Relaxed structures from a DFT study of an O vacancy near the interface of HfO2/SiO2 on Si(110)

They can include metastable forms and reference structures, such as a clean host or a free molecule. Learned potentials proposed many of the starting structures, and made any amorphous part.

A periodic cell (H4Hf34O129Si122, charge +1, net moment 1 μB), relaxed in r2SCAN:
289
Lattice="10.8885 0 0 0 11.549 0 -0.6497 0.8591 35.8661" pbc="T T T"
Si 2.41 5.84 0.154
Si 2.556 9.855 0.239
Si 8.032 5.987 0.275
Si 1.186 7.901 0.309
Si 6.72 7.965 0.26
Si 7.914 10.027 0.337
Si 6.768 3.952 0.353
Si 6.504 0.371 0.523
Si 8.114 2.039 0.524
Si 2.595 2.125 0.466
Si 1.112 3.931 0.531
Si 1.241 0.215 0.57
Si 3.935 5.952 2.077
Si 5.317 7.896 2.183
Si 3.894 9.792 2.224
Si 5.367 4.056 2.282
Si 9.349 5.97 2.275
Si 10.743 7.903 2.286
Si 9.344 9.844 2.272
Si 5.193 0.194 2.406
Si 9.451 2.087 2.427
Si 3.94 2.17 2.379
Si 10.713 4.042 2.449
Si 10.786 0.157 2.476
Si 2.613 5.973 4.117
Si 6.675 4.06 4.237
Si 8.025 5.982 4.215
Si 1.205 7.881 4.216
Si 6.631 7.887 4.161
Si 2.586 9.781 4.209
Si 8.013 9.797 4.218
Si 1.26 0.176 4.343
Si 6.652 0.176 4.251
Si 2.563 2.142 4.279
Si 8.005 2.103 4.271
Si 1.225 4.079 4.313
Si 3.935 5.969 6.102
Si 9.377 5.979 6.146
Si 5.304 7.879 6.103
Si 3.95 9.808 6.145
Si 5.303 0.184 6.168
Si 10.745 0.177 6.216
Si 3.95 2.125 6.175
Si 9.385 2.117 6.197
Si 5.311 4.045 6.155
Si 10.743 4.051 6.229
Si 10.76 7.881 6.161
Si 9.376 9.803 6.16
Si 6.636 7.885 8.033
Si 6.653 0.193 8.095
Si 2.593 2.113 8.095
Si 8.035 2.108 8.135
Si 6.662 4.037 8.086
Si 2.598 5.95 8.074
Si 8.016 5.966 8.058
Si 1.247 7.898 8.075
Si 2.607 9.811 8.094
Si 8.009 9.8 8.09
Si 1.236 11.734 8.116
Si 1.227 4.04 8.154
Si 9.448 5.987 9.918
Si 5.267 7.867 9.946
Si 3.91 2.125 10.046
Si 5.33 4.012 10.031
Si 3.931 5.922 10.038
Si -0.108 7.908 9.991
Si 9.376 9.816 10.021
Si -0.134 11.707 10.015
Si 5.293 11.74 10.014
Si 9.432 2.106 10.058
Si -0.13 4.05 10.096
Si 3.932 9.818 10.063
Si 6.739 7.852 11.745
Si 6.884 4.015 11.825
Si 8.132 5.975 11.81
Si 2.391 2.163 11.875
Si 1.258 7.862 11.908
Si 6.68 11.768 11.907
Si 8.141 2.042 12.022
Si 2.566 5.925 11.998
Si 2.569 9.811 12.028
Si 8.039 9.804 11.971
Si 1.171 11.72 11.952
Si 1.045 4.068 12.161
Si 3.856 2.359 13.61
Si 5.408 4.096 13.552
Si 5.459 7.955 13.649
Si 5.158 0.433 13.663
Si 4.081 6.011 13.806
Si 9.292 5.986 13.829
Si -0.074 7.779 13.808
Si 4.178 9.875 13.782
Si 9.481 9.68 13.873
Si -0.088 11.67 13.923
Si 9.253 1.891 14.153
Si 10.47 3.988 14.188
H 5.808 0.794 14.926
H 8.287 6.184 14.91
O 6.488 8.279 14.874
O 3.288 2.803 15.122
O 5.639 3.972 15.218
O 0.827 7.838 15.205
O 3.511 5.489 15.287
O 8.798 9.306 15.332
O 8.229 1.496 15.398
O 4.076 9.498 15.394
O 0.285 4.249 15.675
Si 4.106 4.048 15.859
Si 7.284 9.215 15.923
O 6.859 10.785 16.029
Si 1.036 11.497 15.995
O 2.62 11.306 16.347
O 0.313 10.134 16.512
Si 7.6 0.575 16.613
Si 0.879 8.623 16.616
Si 3.405 9.945 16.78
O 0.574 1.176 16.9
Si -0.131 4.485 17.218
O 2.393 8.733 17.16
O 9.394 5.361 17.349
O 7.102 8.507 17.338
O 4.04 3.939 17.438
O 6.505 1.397 17.503
O 8.781 11.64 17.607
O -0.022 7.929 17.724
O 10.422 3.123 18.009
O 1.053 5.233 18.03
O 4.372 10.127 18.064
Si 0.51 1.885 18.333
O 7.024 5.893 18.61
Si 8.612 5.755 18.69
O 1.949 2.292 18.973
Si 6.493 1.81 19.088
O 8.95 7.332 19.142
Hf 6.816 7.944 19.185
O 7.272 3.186 19.303
Si 10.458 7.972 19.27
Hf 3.634 3.718 19.355
Hf 9.119 11.126 19.474
O -0.079 0.953 19.559
Si 1.224 5.52 19.641
O 4.735 7.992 19.598
Si 4.174 9.572 19.604
O 4.984 2.058 19.733
O 7.701 9.63 19.847
O 7.264 0.633 19.942
O 2.812 5.591 19.867
O 0.532 6.941 20.05
O 10.366 9.429 19.965
O 8.974 4.99 20.073
O 2.685 9.84 20.128
O 0.558 4.318 20.487
O 4.998 4.794 20.478
Hf 6.968 4.559 20.709
O 5.209 10.208 20.668
O 6.655 6.738 20.984
Hf 1.584 1.472 21.057
O 2.974 2.963 21.128
Hf 4.435 6.662 21.38
O 9.018 11.306 21.506
Hf 6.889 10.79 21.57
O 3.146 12.045 21.789
Hf 10.065 4.672 21.918
Hf 4.565 2.109 21.982
O 6.367 3.066 22.037
O 3.043 7.981 21.991
O 0.689 11.216 21.985
O 9.505 7.457 22.076
Hf 2.45 10.011 22.138
Hf 9.959 9.443 22.223
O 8.04 5.044 22.511
O 7.749 9.224 22.555
O 5.64 12.013 22.619
O 9.422 2.891 22.677
O 0.992 2.171 22.815
O 3.385 5.592 22.772
Hf 7.693 7.14 22.8
O 0.91 8.794 22.945
O 0.496 5.56 22.979
O 5.564 7.421 23.075
Hf 10.113 0.892 23.228
Hf 1.753 6.992 23.443
O 3.736 2.905 23.71
Hf 7.551 2.926 23.737
O 3.766 10.027 23.743
O 8.207 0.995 23.879
O 9.746 10.499 23.879
O 5.962 4.699 24.428
Hf 3.996 4.852 24.516
Hf 4.858 8.5 24.611
O 6.271 10.126 24.63
Hf 4.959 11.682 24.571
Hf 1.888 2.302 24.729
O 8.309 6.766 24.741
O 6.024 1.891 24.784
O 3.307 7.125 24.818
O 0.169 1.149 25.002
O 3.117 0.779 25.245
O 2.061 4.287 25.252
O 0.658 6.82 25.352
Hf 8.257 10.549 25.414
O 7.942 3.535 25.632
Hf 7.134 5.46 26.001
O 5.841 7.093 25.985
O 9.717 9.249 26.007
Hf 9.777 7.364 26.114
O 8.848 12.048 26.483
O 3.874 5.421 26.636
O 4.486 9.244 26.595
O 5.26 11.815 26.63
Hf 6.436 2.353 26.731
Hf 1.73 5.683 26.788
O 1.58 2.056 26.873
Hf -0.126 12.072 27.044
O 7.359 9.825 27.075
O 4.389 2.57 27.177
O 8.563 6.152 27.318
Hf 3.239 0.804 27.398
O 6.214 4.288 27.389
O 1.722 10.846 27.366
Hf 4.44 7.342 27.454
O 0.123 4.675 27.556
O 2.427 7.552 27.596
Hf 5.709 10.206 27.911
O -0.145 7.428 27.98
Hf 1.106 9.05 28.255
Hf 4.379 4.185 28.407
O 6.803 1.673 28.521
O -0.443 1.757 28.485
O 2.441 4.566 28.461
O 10.371 10.459 28.472
Hf 1.022 3.051 28.687
O 5.336 8.505 28.936
Hf 9.758 5.684 28.964
O 4.884 6.062 29.024
O 4.282 11.442 29.006
O 2.622 1.844 29.251
O 8.025 11.309 29.646
O 8.244 4.631 29.722
Si 9.485 10.642 29.826
Si 7.298 1.174 29.962
O 0.184 4.348 30.122
O 1.725 8.98 30.069
O 4.67 3.301 30.307
O 9.17 9.173 30.323
Hf 4.094 1.146 30.575
O 8.335 2.198 30.637
O 9.739 6.745 30.644
Hf 5.343 7.22 30.629
O 6.019 0.923 30.912
O -0.491 11.467 30.873
Si 8.164 3.753 31.068
O 7.21 7.523 31.051
Si 8.771 7.896 31.198
O 3.982 8.407 31.376
Si 2.387 8.493 31.48
O 0.419 2.31 31.621
Si 0.045 3.896 31.689
Si 5.182 4.052 31.703
O 4.806 5.596 31.71
O 6.779 3.912 31.88
O 1.792 7.039 31.887
Si -0.228 0.895 32.113
O 9.386 4.089 32.109
O 3.279 11.777 32.112
O 1.104 4.649 32.654
O 8.997 8.333 32.747
O 1.978 9.505 32.667
O 4.425 3.102 32.813
O 9.284 1.121 32.933
Si 2.269 11.026 33.123
O 0.848 11.788 33.114
Si 1.296 6.189 33.154
O -0.164 6.624 33.673
Si 9.588 7.677 34.072
Si 4.361 3.052 34.436
Si 8.967 1.151 34.502
O 2.287 6.396 34.452
O 2.751 10.945 34.691
O 8.147 2.492 34.926
O 2.818 3.059 34.928
O 8.434 6.877 34.882
H 5.161 8.794 34.941
O 8.182 11.328 34.899
O 5.042 1.685 35.005
O 5.12 4.399 34.96
O -0.635 8.831 35.003
O -0.518 1.248 35.262
H -0.495 4.604 35.271

A periodic cell (H4Hf34O129Si122, charge -2), relaxed in r2SCAN:
289
Lattice="10.8885 0 0 0 11.549 0 -0.6497 0.8591 35.8661" pbc="T T T"
Si 2.339 5.878 0.172
Si 2.49 9.895 0.244
Si 6.699 3.989 0.327
Si 7.96 6.032 0.253
Si 1.123 7.939 0.314
Si 6.64 8.004 0.266
Si 7.839 10.063 0.347
Si 1.169 0.256 0.549
Si 6.432 0.404 0.521
Si 8.042 2.073 0.499
Si 2.526 2.166 0.453
Si 1.038 3.969 0.532
Si 3.852 5.996 2.085
Si 5.229 7.943 2.192
Si 3.811 9.838 2.229
Si 5.287 4.103 2.258
Si 9.259 6.015 2.263
Si 10.651 7.952 2.275
Si 9.252 9.888 2.279
Si 5.108 0.244 2.397
Si 10.694 0.206 2.441
Si 9.358 2.133 2.412
Si 3.855 2.218 2.37
Si 10.62 4.09 2.439
Si 2.508 6.027 4.12
Si 6.55 0.229 4.25
Si 6.575 4.112 4.222
Si 7.924 6.038 4.206
Si 1.103 7.934 4.211
Si 6.529 7.935 4.181
Si 2.484 9.838 4.207
Si 7.907 9.85 4.222
Si 1.156 0.227 4.313
Si 2.459 2.199 4.268
Si 7.903 2.159 4.258
Si 1.118 4.13 4.311
Si 5.194 4.108 6.131
Si 3.823 6.029 6.106
Si 9.26 6.038 6.148
Si 5.189 7.945 6.127
Si 5.185 0.248 6.158
Si 10.63 0.238 6.181
Si 3.831 2.184 6.174
Si 9.269 2.173 6.189
Si 10.624 4.114 6.223
Si 10.645 7.944 6.153
Si 3.835 9.864 6.151
Si 9.26 9.859 6.162
Si 1.1 0.246 8.079
Si 6.53 0.255 8.082
Si 2.455 2.178 8.094
Si 7.906 2.18 8.126
Si 6.532 4.1 8.065
Si 2.467 6.021 8.07
Si 7.883 6.042 8.058
Si 1.123 7.962 8.07
Si 6.505 7.952 8.078
Si 2.475 9.887 8.093
Si 7.885 9.866 8.096
Si 1.094 4.11 8.153
Si 9.285 6.08 9.941
Si 10.629 0.241 9.977
Si 5.163 0.255 9.997
Si 9.308 2.175 10.042
Si 5.159 4.078 9.983
Si 3.792 5.996 10.038
Si 5.111 7.955 9.998
Si 10.649 7.988 9.982
Si 9.251 9.885 10.019
Si 3.761 2.174 10.052
Si 10.605 4.143 10.083
Si 3.775 9.895 10.082
Si 6.725 4.066 11.739
Si 7.875 6.077 11.79
Si 6.612 11.827 11.839
Si 2.241 2.193 11.903
Si 1.133 7.939 11.899
Si 6.49 7.984 11.884
Si 8.017 2.136 12.009
Si 2.431 6.012 11.999
Si 2.388 9.947 12.044
Si 7.929 9.851 11.989
Si 0.933 11.79 11.973
Si 0.937 4.127 12.119
Si 5.272 4.215 13.473
Si 5.118 0.543 13.584
Si 3.764 2.426 13.601
Si 10.62 7.747 13.744
Si 9.1 5.975 13.754
Si 3.951 6.1 13.831
Si 5.153 8.167 13.841
Si 9.41 9.75 13.869
Si 3.906 10.148 13.89
Si -0.143 11.698 14.018
Si 9.195 1.87 14.093
Si 10.345 4.008 14.097
H 5.852 0.797 14.827
H 8.143 6.199 14.878
O 5.613 4.05 15.126
O 0.623 7.444 15.136
O 6.122 8.426 15.148
O 3.285 2.823 15.164
O 3.433 5.504 15.312
O 8.617 9.311 15.269
O 8.19 1.55 15.401
O 3.579 10.425 15.5
O 0.239 4.311 15.554
Si 4.116 4.087 15.828
Si 7.182 9.298 16.005
O 6.809 10.871 16.148
O 0.534 9.842 16.157
Si 1.052 8.323 16.402
Si 7.621 0.648 16.639
O 2.662 8.314 16.633
Si 3.298 9.791 16.95
O 0.754 0.912 17.047
Si -0.105 4.466 17.111
O 9.426 5.335 17.339
O 4.176 3.985 17.417
O 7.21 8.596 17.448
Si 0.65 10.858 17.471
O 6.555 1.488 17.553
O 8.798 11.722 17.641
O 10.529 3.052 17.833
O 0.407 7.884 17.819
O 2.251 10.632 17.833
O 1.073 5.151 17.995
O 4.559 9.694 17.975
Si 0.674 1.914 18.294
Si 8.724 5.82 18.69
O 7.139 5.988 18.708
O 2.11 2.392 18.925
Si 6.637 1.844 19.131
O 9.156 7.385 19.066
O 7.384 3.244 19.326
Hf 3.8 3.712 19.311
Si -0.176 7.895 19.303
Hf 7.008 8.097 19.3
Hf 9.558 11.077 19.335
Si 1.28 5.331 19.61
O 4.791 7.739 19.642
Si 4.417 9.347 19.561
O 0.07 1.164 19.666
O 5.119 2.066 19.781
O 2.857 5.452 19.828
O 8.173 9.646 19.889
O 7.384 0.696 20
O 9.101 5.054 20.081
O 0.582 6.716 20.118
O -0.163 9.266 20.15
O 3.084 9.838 20.26
O 5.774 9.821 20.346
O 0.629 4.127 20.494
O 5.122 4.833 20.511
Hf 7.093 4.618 20.708
Hf 1.71 1.58 21.05
O 3.141 2.983 21.14
O 6.815 6.79 21.057
Hf 4.588 6.649 21.427
Hf 7.194 10.834 21.465
O 9.274 11.286 21.468
O 3.253 12.068 21.81
Hf 4.709 2.058 21.945
Hf 10.176 4.703 21.907
O 6.485 3.063 22.036
O 3.149 7.943 22.048
O 0.85 11.234 21.999
O 9.644 7.39 22.151
Hf 10.095 9.395 22.218
Hf 2.551 10.025 22.16
O 8.141 5.032 22.54
O 5.742 11.877 22.511
O 7.927 9.234 22.618
O 9.547 2.914 22.695
O 1.102 2.184 22.833
O 3.484 5.562 22.81
Hf 7.82 7.147 22.841
O 0.646 5.517 22.975
O 1.027 8.783 22.999
O 5.678 7.393 23.131
Hf 10.231 0.867 23.155
Hf 1.867 6.977 23.445
O 8.28 0.949 23.733
O 3.836 2.857 23.723
Hf 7.68 2.911 23.691
O 3.856 10.007 23.749
O 9.905 10.514 23.89
O 6.041 4.671 24.44
Hf 4.074 4.769 24.505
Hf 5.058 11.643 24.506
Hf 4.925 8.472 24.621
O 6.341 10.089 24.639
O 6.125 1.838 24.719
Hf 1.979 2.262 24.714
O 8.387 6.71 24.783
O 3.368 7.129 24.874
O 0.247 1.143 24.985
O 3.205 0.723 25.23
O 2.135 4.24 25.264
Hf 8.348 10.498 25.324
O 0.717 6.767 25.378
O 8.006 3.483 25.63
Hf 7.197 5.416 26.003
O 5.917 7.063 26.011
O 9.788 9.196 25.976
Hf 9.843 7.316 26.134
O 8.9 12.008 26.404
O 3.943 5.386 26.641
O 4.553 9.223 26.603
O 5.347 11.787 26.598
Hf 6.492 2.301 26.679
Hf 1.806 5.641 26.773
O 1.654 2.01 26.865
O 7.446 9.786 27.028
Hf -0.073 12.047 26.987
O 4.436 2.532 27.143
O 8.618 6.105 27.344
O 1.763 10.809 27.346
Hf 3.306 0.749 27.36
O 6.275 4.233 27.38
Hf 4.494 7.32 27.444
O 0.184 4.66 27.561
O 2.473 7.52 27.619
Hf 5.815 10.181 27.883
O -0.119 7.418 28.017
Hf 1.144 9.023 28.25
O -0.412 1.74 28.423
Hf 4.446 4.144 28.38
O -0.488 10.441 28.444
O 6.827 1.656 28.495
O 2.501 4.51 28.455
Hf 1.071 3.011 28.661
O 5.412 8.48 28.925
Hf 9.807 5.651 28.973
O 4.939 6.028 29.008
O 4.339 11.406 28.982
O 2.645 1.782 29.246
O 8.012 11.27 29.589
O 8.271 4.611 29.723
Si 9.482 10.61 29.774
Si 7.307 1.146 29.934
O 0.213 4.284 30.125
O 1.729 8.973 30.079
O 4.686 3.256 30.29
O 9.157 9.135 30.255
Hf 4.105 1.098 30.556
O 8.353 2.165 30.604
Hf 5.371 7.189 30.608
O 9.771 6.722 30.652
O -0.54 11.454 30.844
O 6.038 0.893 30.896
Si 8.172 3.716 31.054
O 7.236 7.475 31.051
Si 8.791 7.877 31.177
O 3.986 8.356 31.343
Si 2.395 8.461 31.48
O 0.407 2.267 31.665
Si 0.048 3.856 31.698
Si 5.182 4.013 31.687
O 4.829 5.563 31.682
O 6.781 3.856 31.861
O 1.775 7.018 31.887
Si -0.277 0.852 32.111
O 9.384 4.052 32.102
O 3.251 11.76 32.098
O 1.076 4.643 32.666
O 9.008 8.371 32.706
O 2.024 9.466 32.682
O 4.392 3.095 32.796
O 9.226 1.081 32.914
Si 2.249 11.004 33.123
O 0.795 11.699 33.08
Si 1.248 6.19 33.163
O -0.224 6.627 33.643
Si 9.549 7.706 34.055
Si 4.297 3.075 34.425
Si 8.913 1.163 34.491
O 2.222 6.422 34.462
O 2.704 10.968 34.693
O 8.361 6.941 34.845
O 8.086 2.503 34.901
O 2.752 3.092 34.904
O 5.056 4.431 34.922
H 5.083 8.845 34.943
O 8.136 11.347 34.914
O 4.973 1.708 34.991
O 10.224 8.859 34.969
O -0.544 1.294 35.192
H -0.557 4.655 35.259

A periodic cell (H4Hf34O129Si122, charge -1, net moment 1 μB), relaxed in r2SCAN:
289
Lattice="10.8885 0 0 0 11.549 0 -0.6497 0.8591 35.8661" pbc="T T T"
Si 2.398 5.818 0.182
Si 8.019 5.957 0.289
Si 1.177 7.875 0.33
Si 6.71 7.933 0.272
Si 2.545 9.828 0.264
Si 7.903 9.996 0.343
Si 6.758 3.921 0.358
Si 6.494 0.335 0.524
Si 8.1 2.007 0.535
Si 2.585 2.093 0.472
Si 1.107 3.901 0.539
Si 1.228 0.186 0.583
Si 3.927 5.922 2.089
Si 5.309 7.867 2.197
Si 3.889 9.76 2.237
Si 5.354 4.024 2.285
Si 9.34 5.939 2.28
Si 10.727 7.877 2.297
Si 9.331 9.815 2.276
Si 5.185 0.164 2.409
Si 3.93 2.136 2.381
Si 9.437 2.057 2.434
Si 10.77 0.129 2.485
Si 10.699 4.013 2.454
Si 2.6 5.95 4.126
Si 6.669 4.034 4.237
Si 8.015 5.958 4.22
Si 1.2 7.859 4.218
Si 6.63 7.862 4.167
Si 2.578 9.759 4.22
Si 8.006 9.773 4.226
Si 1.257 0.152 4.345
Si 6.653 0.153 4.251
Si 2.554 2.12 4.286
Si 7.998 2.082 4.284
Si 1.219 4.053 4.313
Si 3.942 5.959 6.103
Si 9.381 5.966 6.144
Si 5.304 7.872 6.109
Si 3.958 9.798 6.144
Si 5.305 0.175 6.168
Si 10.749 0.169 6.224
Si 3.959 2.113 6.167
Si 9.394 2.108 6.197
Si 5.312 4.036 6.158
Si 10.745 4.044 6.234
Si 10.76 7.87 6.166
Si 9.384 9.794 6.159
Si 6.652 7.889 8.03
Si 6.67 0.199 8.079
Si 2.607 2.119 8.091
Si 8.043 2.114 8.134
Si 1.25 4.045 8.146
Si 6.68 4.042 8.082
Si 2.612 5.959 8.077
Si 8.022 5.975 8.057
Si 1.264 7.903 8.071
Si 2.618 9.819 8.093
Si 8.02 9.808 8.093
Si 1.259 11.739 8.107
Si 9.476 6.007 9.902
Si 5.288 7.89 9.945
Si 3.937 2.145 10.033
Si 9.464 2.129 10.043
Si 5.355 4.031 10.031
Si 3.961 5.937 10.033
Si -0.087 7.936 9.986
Si 3.958 9.836 10.049
Si 9.409 9.84 10.006
Si -0.109 11.739 10.008
Si 5.311 11.761 9.998
Si -0.109 4.081 10.082
Si 6.774 7.877 11.738
Si 6.92 4.038 11.821
Si 8.159 6.004 11.792
Si 2.431 2.204 11.876
Si 1.298 7.891 11.892
Si 1.216 11.754 11.936
Si 6.714 11.794 11.876
Si 8.17 2.072 12.005
Si 2.595 5.96 11.992
Si 2.598 9.85 12.018
Si 8.063 9.838 11.951
Si 1.078 4.095 12.136
Si 5.198 0.468 13.638
Si 3.904 2.388 13.602
Si 5.446 4.136 13.552
Si 5.477 7.991 13.631
Si 4.122 6.036 13.791
Si 9.329 6.013 13.807
Si -0.046 7.812 13.783
Si 9.504 9.703 13.847
Si 4.213 9.91 13.758
Si -0.062 11.694 13.9
Si 9.285 1.915 14.129
Si 10.498 4.012 14.158
H 5.9 0.795 14.883
H 8.334 6.222 14.897
O 6.483 8.294 14.898
O 3.326 2.83 15.128
O 5.679 4.003 15.235
O 0.843 7.873 15.203
O 3.547 5.53 15.294
O 8.812 9.346 15.321
O 8.27 1.52 15.407
O 4.081 9.56 15.389
O 0.304 4.262 15.675
Si 4.139 4.084 15.839
Si 7.305 9.237 15.904
Si 1.038 11.522 15.981
O 6.872 10.799 16.068
O 2.614 11.349 16.399
O 0.32 10.165 16.538
Si 7.616 0.604 16.595
Si 0.894 8.655 16.604
Si 3.412 9.982 16.77
O 0.558 1.195 16.901
Si -0.111 4.501 17.204
O 2.406 8.766 17.165
O 7.144 8.527 17.339
O 4.06 3.975 17.435
O 9.418 5.384 17.361
O 6.523 1.425 17.502
O 8.781 11.675 17.627
O 0.003 7.948 17.725
O 10.434 3.153 18.028
O 1.073 5.24 18.04
O 4.385 10.144 18.067
Si 0.509 1.902 18.324
O 7.041 5.9 18.625
Si 8.632 5.771 18.694
O 1.953 2.305 18.973
Si 6.503 1.823 19.08
O 8.963 7.349 19.149
Hf 6.829 7.961 19.158
O 7.289 3.193 19.322
Hf 3.636 3.73 19.325
Si 10.474 7.99 19.26
Hf 9.128 11.144 19.467
O -0.074 0.978 19.568
Si 1.233 5.537 19.644
O 4.744 8.001 19.595
Si 4.177 9.581 19.591
O 4.991 2.076 19.728
O 7.262 0.645 19.949
O 2.821 5.61 19.881
O 7.702 9.643 19.86
O 10.37 9.441 19.972
O 8.983 5.009 20.085
O 0.536 6.955 20.057
O 2.686 9.839 20.123
O 0.57 4.337 20.502
O 5.002 4.801 20.471
Hf 6.973 4.577 20.705
O 5.199 10.215 20.676
Hf 1.586 1.495 21.046
O 6.651 6.749 20.99
O 2.977 2.978 21.123
Hf 4.434 6.667 21.357
O 9.021 11.319 21.511
Hf 6.888 10.797 21.558
O 3.147 12.056 21.774
Hf 10.067 4.688 21.919
Hf 4.567 2.12 21.961
O 6.365 3.081 22.041
O 3.044 7.987 21.99
O 0.693 11.228 21.984
O 9.503 7.467 22.087
Hf 2.451 10.024 22.124
Hf 9.956 9.452 22.219
O 8.038 5.053 22.516
O 7.751 9.239 22.567
O 5.639 12.025 22.615
O 9.422 2.903 22.678
O 0.992 2.181 22.815
O 3.386 5.603 22.771
Hf 7.685 7.152 22.797
O 0.91 8.805 22.94
O 0.495 5.574 22.985
O 5.561 7.433 23.079
Hf 10.114 0.9 23.218
Hf 1.756 7.006 23.436
O 3.735 2.907 23.708
Hf 7.551 2.934 23.733
O 3.762 10.038 23.737
O 8.208 1.005 23.878
O 9.754 10.51 23.881
O 5.954 4.704 24.43
Hf 3.988 4.852 24.509
Hf 4.849 8.51 24.606
O 6.261 10.138 24.628
Hf 4.953 11.694 24.564
Hf 1.885 2.304 24.727
O 8.299 6.763 24.741
O 6.024 1.897 24.785
O 3.299 7.141 24.819
O 0.166 1.156 25
O 3.111 0.782 25.245
O 2.054 4.288 25.25
O 0.655 6.822 25.353
Hf 8.251 10.553 25.402
O 7.935 3.542 25.632
Hf 7.123 5.467 26.001
O 5.834 7.101 25.986
O 9.699 9.241 25.996
Hf 9.77 7.358 26.111
O 8.849 12.045 26.475
O 3.866 5.425 26.632
O 4.477 9.251 26.595
O 5.251 11.821 26.628
Hf 6.426 2.359 26.73
Hf 1.722 5.682 26.787
O 1.576 2.058 26.876
Hf -0.128 12.075 27.04
O 7.349 9.835 27.066
O 4.381 2.575 27.179
O 8.554 6.151 27.318
Hf 3.234 0.806 27.404
O 6.205 4.292 27.391
O 1.715 10.847 27.368
Hf 4.43 7.349 27.451
O 0.118 4.675 27.555
O 2.417 7.552 27.595
Hf 5.703 10.211 27.912
O -0.157 7.428 27.978
Hf 1.092 9.048 28.259
Hf 4.373 4.188 28.415
O 6.802 1.669 28.513
O -0.455 1.762 28.475
O 2.434 4.561 28.46
O 10.359 10.458 28.466
Hf 1.014 3.049 28.699
O 5.332 8.507 28.93
Hf 9.746 5.68 28.969
O 4.872 6.067 29.019
O 4.275 11.447 29.008
O 2.61 1.838 29.257
O 8.01 11.3 29.638
O 8.233 4.622 29.718
Si 9.475 10.639 29.825
Si 7.29 1.169 29.958
O 0.172 4.351 30.119
O 1.707 8.964 30.067
O 4.661 3.3 30.304
O 9.167 9.171 30.326
Hf 4.082 1.146 30.594
O 8.327 2.193 30.628
O 9.72 6.746 30.635
Hf 5.33 7.215 30.634
O 6.009 0.918 30.904
O -0.504 11.475 30.86
O 7.199 7.529 31.037
Si 8.154 3.745 31.068
Si 8.76 7.898 31.209
O 3.965 8.402 31.359
Si 2.369 8.479 31.486
O 0.4 2.306 31.599
Si 0.037 3.893 31.691
Si 5.168 4.039 31.715
O 4.801 5.588 31.703
O 6.768 3.903 31.872
O 1.784 7.023 31.887
Si -0.243 0.891 32.116
O 9.376 4.088 32.101
O 3.279 11.753 32.111
O 1.104 4.639 32.643
O 1.962 9.498 32.658
O 4.411 3.075 32.804
O 8.979 8.323 32.753
O 9.273 1.108 32.933
Si 2.263 11.013 33.139
O 0.852 11.787 33.087
Si 1.28 6.179 33.167
O -0.198 6.6 33.629
Si 9.572 7.656 34.084
Si 4.353 3.02 34.445
Si 8.96 1.12 34.516
O 2.264 6.392 34.454
O 2.734 10.924 34.694
O 8.146 2.464 34.931
O 2.808 3.024 34.919
O 5.119 4.37 34.94
O 8.416 6.855 34.876
H 5.157 8.757 34.945
O 8.172 11.295 34.889
O 5.041 1.651 34.986
O -0.625 8.802 34.992
O -0.509 1.202 35.241
H -0.487 4.587 35.263
